We ran DFT (r2SCAN) on Si on Ge's site next to Sn on Ge's site in diamond-cubic Ge (Fd-3m) and found that its E_rel (lowest found at r = 4.01 Å, q = 0, zero at the nearest pair) is -0.02 eV, its E_rel (lowest found at r = 4.71 Å, q = 0, zero at the nearest pair) is -0.01 eV and its E_rel (lowest found at r = 5.68 Å, q = 0, zero at the nearest pair) is -0.01 eV.
When a P–vacancy defect pair (P_Si–v_Hf) in hafnium orthosilicate (I41/amd) is calculated with DFT (r2SCAN) (remark: P_Si–v_Hf can rearrange into a lower defect), the E_rel (lowest found at r = 4.65 Å, q = -3, zero at the nearest pair) is 0.80 eV.